PBEsol run on A15 Nb3In, Ga_In center, 1/8 substitution finished: energy of substitution = -0.79 eV
BEEF-vdW run on CuPd6AuSn4 in P-3m1, Ag_Au center, 1/4 substitution (remark: doubtful: it includes the strain energy of another functional's geometry) finished: energy of substitution = -0.05 eV
AM05 run on Mg4Pd2GaAl in P-6m2, Pt_Pd center (next to 3 Al and 8 Mg), 1/8 substitution (remark: doubtful: it includes the strain energy of another functional's geometry) finished: energy of substitution = -0.74 eV
r2SCAN run on HfNb2Mo3 in P4/mmm, Sc substituting for Nb, 1 in 8 finished: energy of substitution = 1.21 eV
PBEsol+D3(BJ) run on BaCF in C2/m, P_C center, 1/8 substitution (remark: doubtful: it includes the strain energy of another functional's geometry) finished: energy of substitution = 0.70 eV
PET-OMat-S (machine-learned potential) run on V3AlC2 in P6_3/mmc, B_C center, 1/16 substitution finished: energy of substitution = 0.43 eV
PBEsol run on Mg4Pd2Sn5 in P2/m, Cd_Sn center (site 2 of 3), 1/15 substitution (remark: doubtful) finished: energy of substitution = 0.01 eV
HSE06 run on HfNbNiGe2 in C2/m, Ti_Hf center, 1/6 substitution finished: energy of substitution = 0.31 eV
LDA run on enargite-type Cu3PSe4, S_Se center (site 3 of 3), 1/16 substitution (remark: doubtful: it includes the strain energy of another functional's geometry) finished: energy of substitution = -0.50 eV
r²SCAN+rVV10 run on CsCu3O2 in P-3m1, Zn_Cu center, 1/18 substitution (remark: doubtful: it includes the strain energy of another functional's geometry) finished: energy of substitution = 1.01 eV
HSE06 run on Nb3GaC2 in P6_3/mmc, Pb_Ga center, 1/8 substitution finished: energy of substitution = 1.40 eV
r2SCAN run on Y3Sb2Se in P-3m1, P substituting for Se, 1 in 4 finished: energy of substitution = 0.23 eV